DFT results

r2SCAN meta-GGA gives HfCuRbSe2S (Cmcm, No. 63) a VB1–VB2 splitting of 0.30 eV.
r2SCAN meta-GGA gives ordered Ag2Te0.5S0.5 (C2/c, No. 15) an average volume per atom of 23 Å3/atom.
r2SCAN+U gives Sr7CaMn4Fe4O24 (R3m) an average volume per atom of 11 Å3/atom.
r2SCAN+rVV10 gives C11H18CdO10 (P-1, No. 2) a me* of 3.80 mₑ.
r2SCAN meta-GGA predicts that Ni2ZnGa2 intermetallic (P-3m1, No. 164) has a stiffness coefficient c11 of 220 GPa, a stiffness coefficient c12 of 99.5 GPa, a stiffness coefficient c13 of 81.1 GPa, a stiffness coefficient c33 of 307 GPa, a stiffness coefficient c44 of 60.7 GPa and a stiffness coefficient c14 of -12.1 GPa.
r2SCAN meta-GGA predicts that the titanium nickel antimonide Ti4Ni15Sb (P4/mmm, No. 123) has a formation energy of -0.4 eV atom⁻¹.
r2SCAN meta-GGA gives the manganese vanadium germanide Mn2VGe (Fm-3m, No. 225) a modulus of rigidity (G) of 46.3 GPa, an elastic modulus (E) of 122 GPa, a ν of 0.31, a calculated density of 6.98 g/cc, an incompressibility K of 109 GPa and an AU of 11.
r2SCAN meta-GGA predicts that the barium lanthanum titanium oxide BaLa2Ti3O10 (P2_1/m, No. 11) has an average Bader charge of Ba of 1.64 e, an average Bader charge of La of 2.17 e, an average Bader charge of Ti of 2.31 e and an average Bader charge of O of -1.29 e.